Calculated properties

crystal; space group; method; result
NdAuIn; P-62m, no. 189; r2SCAN; "distance between the nearest gold and indium atoms 2.86 angstrom; distance between the nearest neodymium and gold atoms 3.14 angstrom"
Mn5Sb4; P-6m2, no. 187; r2SCAN; "distance between the nearest manganese and antimony atoms 2.52 angstrom; closest Mn–Mn contact distance 2.69 angstrom"
TaNi15Sb4; P4/mmm; r2SCAN; "closest Ni–Ni contact distance 2.55 angstrom; distance between the nearest tantalum and nickel atoms 2.55 angstrom; distance between the nearest nickel and antimony atoms 2.60 angstrom"
ZnAu2(CN)8·8H2O; P-1, no. 2; r2SCAN+rVV10; "distance between the nearest oxygen and hydrogen atoms 0.97 angstrom; distance between the nearest carbon and nitrogen atoms 1.15 angstrom; distance between the nearest gold and carbon atoms 1.99 angstrom; distance between the nearest zinc and oxygen atoms 2.07 angstrom"
NaRuH2Cl8; C2/m, no. 12; r2SCAN+rVV10; "distance between the nearest hydrogen and chlorine atoms 1.30 angstrom; distance between the nearest ruthenium and chlorine atoms 2.30 angstrom; distance between the nearest sodium and chlorine atoms 2.75 angstrom"
Cu2Au8Sn; C2/m; r2SCAN; "distance between the nearest copper and gold atoms 2.68 angstrom; distance between the nearest gold and tin atoms 2.81 angstrom"
Y2Ni3AlGe4; P-4m2, no. 115; r2SCAN; "distance between the nearest nickel and germanium atoms 2.32 angstrom; distance between the nearest aluminum and germanium atoms 2.51 angstrom; distance between the nearest yttrium and germanium atoms 3.05 angstrom"
Na2AuO2; I4/mmm, no. 139; r2SCAN; "distance between the nearest gold and oxygen atoms 1.93 angstrom; distance between the nearest sodium and oxygen atoms 2.34 angstrom"